Calculated properties

Nb3GeO6 (P6322) (-0.8% biaxial strain in the (0001) plane) was studied in DFT-PBEsol, where its near-Fermi-level density of states (DOS, window half-width ≈ 0.4 eV) equals 0.422 states/eV per atom, its elastic strain energy equals 2.388 meV/atom and its mean biaxial stress (tension positive) equals -3.668 GPa.